Task: estimate the DFT (r2SCAN) result for the point defect Cl_O in monoclinic O2Zr (charge +1, on the O site with 3 Zr at 2.05 to 2.16 Å) (remark: such values missed their lab check, which had only other elements).
Answer: Zr 3d ΔBE (initial state, defective minus perfect crystal, 2-atom average at 2.4 Å from the defect center) 0.24 eV, Zr 3d binding energy shift relative to defect-free bulk in the initial-state approximation (single atom 2.6 Å from the defect centre) 0.40 eV, Zr 3d binding energy shift relative to defect-free bulk in the initial-state approximation (single atom 3.1 Å from the defect centre) 0.19 eV, Zr 3d binding energy shift relative to defect-free bulk in the initial-state approximation (single atom 3.3 Å from the defect centre) 0.22 eV and Zr 3d binding energy shift relative to defect-free bulk in the initial-state approximation (single atom 3.5 Å from the defect centre) 0.27 eV